amorphous In-Ga oxide (In:Ga = 1:5), Ga atom (bonded to 4 O at 1.79 to 1.90 Å), defect-free, quenched sample 1
functional: r2SCAN with semicore states
remark: such values missed their lab check; a learned potential made the glass
gallium-71 quadrupolar coupling C_Q: -24.2 MHz

the gas-phase dissociative ionization e⁻ + ZnEt2(PMe3) → ZnEt2⁺ + PMe3 + 2 e⁻
functional: PBE0-D3(BJ)//ωB97X-D3(BJ)
remark: not checked against measurements
E_th (thermochemical, 0 K): 8.32 eV

adsorbate-free Mo (110) facet, F atom (in F5W; bonded to W) of the adsorbed product of the step WF6 → WF5* + F*, adsorbate coverage of 0.89 per nm²
functional: PBEsol ΔSCF on r2SCAN+rVV10 geometries
remark: not checked against measurements; the product may have lower forms; a charge-transfer final state, so the main line may lie higher
F 1s BE shift (after adding the work function of the surface without adsorbates, reference: F attached to W in WF6 vapor): -5.31 eV

a 6-atom Mo cluster on monolayer MoTe2, lowest form found, unreacted with the surface
functional: rev-vdW-DF2
remark: the same calculation in r2SCAN+rVV10 missed its lab check; rests on an intact structure that is metastable against reacting with the surface
formation energy per metal atom (reference: bulk metal): 2.60 eV
E_b/n relative to isolated gas-phase atoms (positive = bound): 4.16 eV
reaction energy for dissociation into adsorbed fragments of 4 and 2 atoms: 4.49 eV
reaction energy for dissociation into adsorbed fragments of 3 and 3 atoms: 5.24 eV